Simulation summary

- Fe3Cu3C2 [R32]: DFT-PBEsol density of states within about 0.2 eV of the Fermi energy 0.724 states/eV per atom, spin polarization near EF -29.90 %, maximum site-projected spin moment 1.296 Bohr magnetons
- NiRu [Pm-3m], on the lattice of NiCu: revTPSS density of states within about 0.2 eV of the Fermi energy 0.945 states/eV per atom, average vF 4.935 10⁵ m/s, maximum site-projected spin moment 0.000 Bohr magnetons
- Li3Ag2Cu [Amm2]: optB86b-vdW density of states within about 0.2 eV of the Fermi energy 0.311 states/eV per atom
- SrCd2Sn2 [P21/m]: DFT-r2SCAN density of states within about 0.2 eV of the Fermi energy 0.185 states/eV per atom
- Ru2PtPdNi4 [Pmm2]: DFT-r2SCAN density of states within about 0.2 eV of the Fermi energy 1.612 states/eV per atom
- RuZrNbN2 [R3m], -3% uniaxial strain along [0001]: optB86b-vdW density of states within about 0.2 eV of the Fermi energy 0.636 states/eV per atom
- ZrSeTe [P3m1], -2.4% biaxial strain in the (0001) plane: optB88-vdW density of states within about 0.2 eV of the Fermi energy 0.260 states/eV per atom
- In3SnBi [P21/m]: DFT (LDA) (remark: doubtful) density of states within about 0.2 eV of the Fermi energy 0.386 states/eV per atom